First-principles data

We ran r2SCAN+rVV10 on wz-Al0.75Sc0.25N with a cation-site Ga concentration of 50% (no applied stress, one SQS realization with cell contents Ga24Sc12Al12N48) and found that its mean Born effective charge of N (perpendicular to c) is -2.75 e and its mean Born effective charge of N (along c) is -2.89 e.
We ran r2SCAN+rVV10 on Zn/Nb co-substituted wurtzite GaN with cation-site fractions of 4.17% Zn and 2.08% Nb (no applied stress, one SQS realization with cell contents Ga45Zn2NbN48) and found that its mean Born effective charge of N (perpendicular to c) is -2.65 e and its mean Born effective charge of N (along c) is -2.79 e.